hybrid DFT (HSE06) predicts that substitutional Sn paired with H in an interstitial position in c-Si (charge 0, spin 1/2, about C3v symmetry, nucleus: Si with 4 Si at 2.34 to 2.37 Å and 1 H at 2.49 Å, 5.85 Å from the atom with the most spin, mean of 3 alike) (remark: this charge is never the stable one; sensitive to the k-mesh; the isotropic part lacks core polarization) has a ²⁹Si principal hyperfine coupling constant (smallest in magnitude) of 1.77 MHz, a ²⁹Si hyperfine parameter A2 (principal values ordered by magnitude) of 2.15 MHz and a largest-magnitude principal component of A(²⁹Si) of -6.96 MHz.
hybrid DFT (HSE06) predicts that F incorporated on the C sublattice paired with a Si vacancy in 4H-CSi (4H polytype, charge +2, spin 3/2, on the hexagonal site of Si and the quasi-cubic site of C, about Cs symmetry, nucleus: Si with 4 C at 1.85 to 1.90 Å, 1.85 Å from the atom with the most spin, mean of 2 alike, the higher in isotropic coupling's size of 2 such) (remark: a state with opposed spins is lower; not HSE06's ground state; the isotropic part lacks core polarization) has a ²⁹Si principal hyperfine coupling constant (smallest in magnitude) of 10.8 MHz, a ²⁹Si hyperfine parameter A2 (principal values ordered by magnitude) of 11.1 MHz and a largest-magnitude principal component of A(²⁹Si) of 11.3 MHz.
hybrid DFT (HSE06) predicts that Ge incorporated on the N sublattice in beta-N4Si3 (charge +2, spin 1/2, on the N site with 3 Si at a mean 1.73 Å, about C1 symmetry, nucleus: Si with 3 N at 1.68 to 1.70 Å and 1 Ge at 2.35 Å, 2.35 Å from the atom with the most spin) (remark: this charge is never the stable one; the isotropic part lacks core polarization) has a ²⁹Si principal hyperfine coupling constant (smallest in magnitude) of -40.2 MHz, a ²⁹Si hyperfine parameter A2 (principal values ordered by magnitude) of -41.2 MHz and a largest-magnitude principal component of A(²⁹Si) of -94.3 MHz.
hybrid DFT (HSE06) predicts that Zr incorporated on the Si sublattice paired with an O vacancy in alpha-quartz O2Si (charge -1, spin 1/2, about C1 symmetry, nucleus: Si with 4 O at 1.58 to 1.63 Å, 3.27 Å from the atom with the most spin) (remark: the isotropic part lacks core polarization) has a ²⁹Si principal hyperfine coupling constant (smallest in magnitude) of -18.4 MHz, a ²⁹Si hyperfine parameter A2 (principal values ordered by magnitude) of -18.8 MHz and a largest-magnitude principal component of A(²⁹Si) of -21.9 MHz.